trigonal Be1 Sc2 Si1 Zn2 (P3m1, No. 156); the learned potential PET-MAD, at its own relaxed structure and not DFT's; volume in a learned potential, at its own relaxed structure 16.08 Å³ per atom; formation energy in a learned potential, at its own relaxed structures -0.449 eV per atom; energy above rivals in a learned potential, at its own relaxed structures 104 meV per atom
rhombohedral Al4 Hg1 Pd5 (R$\bar{3}$m, No. 166); the learned potential PET-MAD, at its own relaxed structure and not DFT's; volume in a learned potential, at its own relaxed structure 15.01 Å³ per atom; formation energy in a learned potential, at its own relaxed structures -0.745 eV per atom; energy above rivals in a learned potential, at its own relaxed structures 64 meV per atom
hexagonal Ba3 N3 Si1 (P6$_{3}$/m, No. 176); the learned potential PET-MAD, at its own relaxed structure and not DFT's; volume in a learned potential, at its own relaxed structure 24.05 Å³ per atom; formation energy in a learned potential, at its own relaxed structures -0.988 eV per atom; energy above rivals in a learned potential, at its own relaxed structures 58 meV per atom
cubic C1 N3 Nb1 Zr3 (Pm$\bar{3}$m, No. 221); the learned potential PET-MAD, at its own relaxed structure and not DFT's; volume in a learned potential, at its own relaxed structure 12.06 Å³ per atom; formation energy in a learned potential, at its own relaxed structures -1.516 eV per atom; energy above rivals in a learned potential, at its own relaxed structures 105 meV per atom